Computed values

[r2SCAN] Ce2AlN3 (C2/c) (remark: the magnetic order is undecided): highest magnetic moment on any atom = 0.90 μ_B, saturation magnetization = 0.27 T, magnetic energy difference ΔE = E_other − E_FM (lowest-energy other order) = 3 meV per magnetic atom